crystal  space group  theory  result
Tl4CdU3O12  Im-3m  r2SCAN meta-GGA  mean Tl Bader volume 25.2 Å3; mean Cd Bader volume 14.9 Å3; mean U Bader volume 14.0 Å3; mean O Bader volume 13.7 Å3
zirconium arsenide (ZrAs)  Fm-3m  r2SCAN meta-GGA  ratio of absorption cross-section to particle volume for a small sphere suspended in water at wavelengths of 400 to 700 nm 18 μm²/μm³; ratio of absorption cross-section to particle volume for a small sphere suspended in water at wavelengths of 700 to 1350 nm 11 μm²/μm³